Calculated properties

| Compound | Method | Result |
|---|---|---|
| R-3m B6As(10-11) on P2/c GdTaO4(010) | r2SCAN+rVV10 | ideal work of separation 1.89 J m-2; minimum interfacial distance 1.45 Å; interface dipole Δ 1.52 eV |
| Cu<sub>3</sub>Au(111)–WSi<sub>2</sub>(110) (molybdenum disilicide type) interface | r2SCAN+rVV10 | ideal work of separation 3.06 J m-2; work of adhesion (limited to the metal's work of cohesion) 3.06 J m-2; contact angle 28 deg; interface spacing 2.13 Å |